Computed values

crystal  system  method  remark  minimum segregation energy over all sites, relative to a substitutional site in bulk NiAl (negative if bound) [eV]
zinc substituting for nickel at the Σ9 (221)[1$\bar{1}$0] symmetric tilt grain boundary in CsCl-type NiAl  solute coverage of one atom per 0.74 nm²  RPBE  not checked against measurements  -0.72
substitutional Cu_Al at the coincidence boundary between NiAl (110) and N-terminated wz-AlN (000$\bar{1}$)  solute coverage 1 atom per 0.93 nm², 8:11 coincidence cell, 12.4° rotation, AlN strained 3.7% and -2.7%  PBEsol  not checked against measurements; an idealized interface, with no sites tried inside the AlN  -0.29